{"compound": "gas-phase dissociation AlH2(NEtMe) → AlH2 + NEtMe", "method": "r2SCAN-D4//ωB97X-D3(BJ)", "remark": "not checked against measurements", "dissociation energy at 0 K [eV]": 3.73}
{"compound": "the gas-phase dissociation Nb(SH)4 → Nb(SH)3 + SH", "method": "r2SCAN-D4//ωB97X-D3(BJ)", "remark": "not checked against measurements", "dissociation energy at 0 K [eV]": 3.52}
{"compound": "the gas-phase dissociation HCOCl → CHCl + O", "method": "CCSD(T)//ωB97X-D3(BJ)", "remark": "not checked against measurements; a ground state's spin is unsure; spin-contaminated", "dissociation energy at 0 K [eV]": 7.70}
{"compound": "gas-phase dissociation AlF3(NHMe2) → AlF3 + HNMe2", "method": "PBE0-D3(BJ)//ωB97X-D3(BJ)", "remark": "not checked against measurements", "dissociation energy at 0 K [eV]": 1.92}
{"compound": "gas-phase dissociation TiF4(py) → TiF4 + pyridine", "system": "py: pyridine", "method": "r2SCAN-D4//ωB97X-D3(BJ)", "remark": "not checked against measurements", "dissociation energy at 0 K [eV]": 0.86}
{"compound": "gas-phase dissociation Zn(dmae) → Zn + dmae", "system": "dmae: 2-dimethylaminoethoxo", "method": "PBE0-D3(BJ)//ωB97X-D3(BJ)", "remark": "not checked against measurements", "dissociation energy at 0 K [eV]": 1.53}
{"compound": "gas-phase dissociation Mg(tBu)Cl → Mg(tBu) + Cl", "method": "r2SCAN-D4//ωB97X-D3(BJ)", "remark": "not checked against measurements", "dissociation energy at 0 K [eV]": 4.72}
{"compound": "gas-phase dissociation AlMe2(AsH3) → AlMe(AsH3) + CH3", "method": "CCSD(T)//ωB97X-D3(BJ)", "remark": "not checked against measurements", "dissociation energy at 0 K [eV]": 2.04}
{"compound": "I atom loss from gaseous GaFI2 to form GaFI", "method": "CCSD(T)//ωB97X-D3(BJ)", "remark": "not checked against measurements", "dissociation energy at 0 K [eV]": 2.83}
{"compound": "gas-phase dissociation Mo(PhEt)2 → Mo(PhEt) + PhEt", "system": "PhEt: ethylbenzene", "method": "r2SCAN-D4//ωB97X-D3(BJ)", "remark": "not checked against measurements", "dissociation energy at 0 K [eV]": 3.68}
{"compound": "reaction Ru(PF3)3(g) → Ru(PF3)2(g) + PF3(g)", "method": "B2GP-PLYP-D3(BJ)//ωB97X-D3(BJ)", "remark": "not checked against measurements; a ground state's spin is unsure", "dissociation energy at 0 K [eV]": 2.05}
{"compound": "the gas-phase dissociation AuMe2(PMe3) → AuMe2 + PMe3", "method": "PBE0-D3(BJ)//ωB97X-D3(BJ)", "remark": "not checked against measurements", "dissociation energy at 0 K [eV]": 1.18}